With PBEsol+D3, we obtain for Mg substituting for Ga in beta-HGaO2 in Pmn21 (1 in 8) a M_tot per cell of 0.998 Bohr magnetons and a maximum site-projected spin moment of 0.137 Bohr magnetons.

With PBE+rVV10L, we obtain for a Bi-for-Zn substitution (Bi_Zn) in a sheet of ZnIn2S4 (in-plane εxx = εyy = +1.2%, 1/4 substitution) (remark: doubtful) a M_tot per cell of 0.000 Bohr magnetons and a maximum site-projected spin moment of 0.000 Bohr magnetons.

With DFT-PBEsol, we obtain for WRuP2 in Pmn21, No. 31 a ΔHf of -0.47 eV atom⁻¹.

Calculations on ordered Mg0.25Zn0.75O in Pm, No. 6 with DFT-r2SCAN yield a Mg–neighbour distance averaged over the 4 closest atoms of 1.963 Å.

With DFT (LDA), we obtain for the (010) surface of Hf2TiCN2 in Imm2, No. 44 (4.5 Å thick) a workfunction of 2.66 eV.

With HSE06+D3(BJ), we obtain for an Al-for-Y substitution (Al_Y) (site 3 of 3) in Y3Sc4N7 in R3m, No. 160 (1/9 substitution) a calculated maximum bandgap in the neighbourhood of the Fermi energy of 1.002 eV and a calculated energy separation between the highest filled and lowest empty states of 1.002 eV.

Calculations on Ta3NbV2N6 in P3, No. 143 with DFT-PBE yield a crystallographic density Dx of 10.41 g/cm3, a nearest-neighbor distance averaged over all atoms of 2.035 Å, an a-axis lattice constant of 5.146 Å, a c-axis length of 5.714 Å, a Nb–neighbour distance averaged over the 3 closest atoms of 2.146 Å and a V–neighbour distance averaged over the 3 closest atoms of 2.031 Å.

Calculations on W3GeSi5 in Fmm2, No. 42 with DFT-PBEsol yield an a-axis lattice constant of 4.555 Å, a unit-cell edge length b of 13.67 Å and a c-axis length of 7.872 Å.